Computed values

TASK predicts that the arsenic vacancy with 2 added fluorine atoms near the interface of Al2O3 on Ga-terminated GaAs(001) (depth 1.7 Å in GaAs from interface 1, upper cation-terminated GaAs(001)/Al2O3 interface) (remark: one site in one model; a metastable level in HSE06; the same calculation in HSE06 missed its lab check) has a +1/0 trap level above the GaAs valence band edge of 0.80 eV and a 0/-1 trap level above the GaAs valence band edge of 0.50 eV.